Computed values

Task: estimate the PET-OMat-S (machine-learned potential) result for ordered Sn0.25Ge0.125Si0.625 (Amm2).
Answer: arithmetic mean of the Voigt and Reuss shear moduli 41.65 GPa, Hill-averaged Young's modulus 103.1 GPa, ω_max(Γ) of the simulation cell 453.2 cm-1, mixing enthalpy with respect to Amm2 Ge3Si5 and Amm2 Sn3Si5 -15.59 meV per atom, Hill-averaged Poisson ratio 0.238 and hardness (Vickers, empirical estimate) 6.289 GPa

Task: estimate the MACE-MPA-0+D3(BJ) (machine-learned potential) result for Mg2Pt3O8 (R-3m).
Answer: atomic volume 11.7 Å³ per atom